SOGGA gives Ba4Bi2S (space group #139) an electron band mass of 0.14 mₑ.
MACE-MPA-0 (machine-learned potential) predicts that Al7Au2Y3 (space group #166) has an incompressibility of 89 GPa.
DFT-PBEsol predicts that a NiO2Rb3(100) slab (space group #136) (6.2 Å film) has an electronic DOS in a window of about ±0.2 eV centered on the Fermi energy of 1.085 states/eV per atom and a largest atomic spin magnetic moment of 0.823 μ_B.
PBEsol+D3(BJ) gives the (0001) surface of Au (space group R-3m) (14.3 Å film) an electronic DOS in a window of about ±0.2 eV centered on the Fermi energy of 0.315 states/eV per atom.
PET-OMAD-S (machine-learned potential) predicts that AgPb8Pd (space group #21) (remark: doubtful: the cell and its end members may not have kept one structure) has a ΔE_mix vs. Ccce PdPb4 and Ccce AgPb4 of -2.107 meV/atom.
DFT-HSE06 predicts that N6ScY5 (space group #12) has an average volume per atom of 14 Å³/atom.
PET-OMAD-S (machine-learned potential) predicts that a neutral Ag-on-Sn antisite (5-fold site) in Ba2Ag4Sn3Bi (space group P-4m2) (30-atom cell, from the pure elements) has an E_form of 1.0 eV.
PET-OMat-S (machine-learned potential) gives In5Rh2 (space group #12) a wavenumber of the lowest-lying optical phonon at the Brillouin zone centre (negative if imaginary) of 63.44 cm^-1.
r²SCAN+SOC predicts that a BaPtSr(110) slab (space group #216) (15.8 Å film) has a work function Φ of 2.3 eV.
HISS predicts that Pd13Rh2 (space group #2) has an electronic DOS in a window of about ±0.4 eV centered on the Fermi energy of 0.482 states/eV per atom, a spin polarization near the Fermi level of -70.69 % and a largest atomic spin magnetic moment of 1.716 μ_B.
DD-r²SCANH predicts that F6InNaTi (space group #149) has a theoretical width of the largest electronic gap close to E_F of 6.292 eV and a theoretical HOMO-LUMO energy gap ΔE_HL of 6.292 eV.
DFT-HSE06 gives an AlNb2Ru3(110) slab (space group #123) (4.4 Å film) a theoretical bandgap energy of 0.0 eV.
DFT-HSE06 gives the (010) surface of IrNi5 (space group Cm) (7.6 Å film) a theoretical bandgap energy of 0.0 eV.
DFT (LDA) predicts that the (001) surface of PtS2 (space group Fd-3m) (7.5 Å film) has a work function Φ of 5.7 eV.
DFT-PBEsol gives the (11-20) surface of BaZnGe (space group P63/mmc) (4.4 Å film) an ionization potential of 2.8 eV.
DFT-HSE06 predicts that W at the Mo position (W_Mo) in rhombohedral B2Mo (1 in 8) has an energy of substitution of 0.3 eV.